Simulation summary

Calculations on a C atom (in C6H5CoO; bonded to H, 2 C and Co; one of 5 alike) of reacted CoCp(CO)2 (split into C6H5CoO (on Ir) and CO (on Ir)) on Ir(111), with a quarter layer of O in fcc hollows (2×2) (coverage 0.98 per nm²) with r²SCAN ΔSCF on r²SCAN+rVV10 geometries (remark: not checked against measurements; other products may be lower) yield a core-level C 1s binding-energy shift (relative to C bonded to H, 2 C and Co in gaseous CoCp(CO)2, after adding the adsorbate-free surface's work function) of -1.04 eV, an initial-state part of the C 1s shift (relative to C bonded to H, 2 C and Co in gaseous CoCp(CO)2, after adding the adsorbate-free surface's work function) of 1.19 eV and a final-state (screening) part of the C 1s shift (relative to C bonded to H, 2 C and Co in gaseous CoCp(CO)2, after adding the adsorbate-free surface's work function) of -2.23 eV.
Calculations on the TiF4 adsorption complex on clean Mo(110) (coverage 0.89 per nm², intact) with r²SCAN+rVV10 (remark: this method missed its lab check) yield an adsorption energy, negative when adsorption is favourable of -2.10 eV.
With r²SCAN+rVV10//rev-vdW-DF2, we obtain for Al(CH3CH(CH2)CH3)Cl2(ads) on CoAl(110) terminated by a mixed Al/Co layer (remark: the same calculation in rev-vdW-DF2 missed its lab check on binding energies; some starts fell apart, so it may be short-lived; the slab's lower magnetic state isn't used) a Gibbs free energy change on adsorption (harmonic) at 200 °C and 10 Pa of -0.83 eV, a Gibbs free energy change on adsorption (harmonic) at 300 °C and 10 Pa of -0.55 eV and a Gibbs free energy change on adsorption (harmonic) at 400 °C and 10 Pa of -0.27 eV.
Calculations on an O vacancy with added S near the interface of amorphous Al2O3 on amorphous InGaZnO4 (1.5 Å into the amorphous InGaZnO4 from interface 1) with r²SCAN (remark: one site in one model; the carrier is trapped on other atoms nearby; not checked against measurements) yield a binding energy Eb referenced to an isolated S atom, positive for a bound state, with the defect charge unchanged at +1 of 3.23 eV and a binding energy Eb referenced to an isolated S atom, positive for a bound state, with the defect charge unchanged at 0 of 4.53 eV.